First-principles data

## alpha-PbO2-type SnO2 (Pbcn)
rigid-ion Morse (force field) results
relative energy vs. the Pa-3 polymorph: -109.0 meV/atom

## rutile-type iridium dioxide
rSCAN results
remark: doubtful: it includes the strain energy of another functional's geometry
relative energy vs. the Pa-3 polymorph: -79.99 meV/atom